Within rev-vdW-DF2, a bilayer of α-In2Se3-type Al2Se3 (fourfold side down) midway between AbBcA BcCaB and AbBcA CaAbC stacking (sites labeled bottom to top, uppercase for anions and lowercase for cations) (remark: not checked against measurements; rough, as the gap is nearly or fully closed) is found to have an electrostatic potential of the top vacuum region relative to the bottom one of -3299.7 mV.
Within optB86b-vdW, a parallel bilayer of GaSe-type AlSe on ZrS2 midway between AbC AbbA and AbC BccB stacking (sites lettered from the bottom, anions in capitals, strained to a common lattice) (remark: not checked against measurements) is found to have an electrostatic potential of the top vacuum region relative to the bottom one of 113.7 mV.
a 3-layer stack of α-In2Se3-type In2S3 (fourfold side down) in AbBcA BcCaB CaAbC stacking (sites labeled bottom to top, uppercase for anions and lowercase for cations) was studied in DFT-LDA (remark: not checked against measurements; rough, as the gap is nearly or fully closed), where its electrostatic potential of the top vacuum region relative to the bottom one equals -2932.7 mV and its out-of-plane 2D polarization (positive upward) equals -25.967 pC/m.
a bilayer of GaSe-type Ga2SeTe (Se-Ga-Ga-Te from the bottom) in AbbA AccA stacking (sites labeled bottom to top, uppercase for anions and lowercase for cations) was studied in HSE06-D3(BJ) on r2SCAN+rVV10 geometries (remark: not checked against measurements), where its electrostatic potential of the top vacuum region relative to the bottom one equals 692.7 mV.
AbbA BcA stacking of HfSSe (Se-Hf-S, bottom to top) on GaSe (bottom-up stacking notation, uppercase anions, strained into a commensurate 1×1 cell) was studied in HSE06-D3(BJ) on r2SCAN+rVV10 geometries (remark: not checked against measurements), where its electrostatic potential of the top vacuum region relative to the bottom one equals 26.8 mV.
Within rev-vdW-DF2, monolayer ZrSSe on monolayer PtSe2, Se-Zr-S from the bottom, in the stacking halfway between AbC AbC and AbC BcA (bottom-up stacking notation, uppercase anions, strained into a commensurate 1×1 cell) (remark: not checked against measurements) is found to have an electrostatic potential of the top vacuum region relative to the bottom one of -19.8 mV.